{"compound": "YPuTe2", "space_group": "R-3m", "method": "r2SCAN+rVV10", "formation energy from the elements [eV/atom]": -1.53}
{"compound": "Sm(CN2)Cl", "space_group": "P21/m", "method": "r2SCAN meta-GGA", "formation energy from the elements [eV/atom]": -1.40}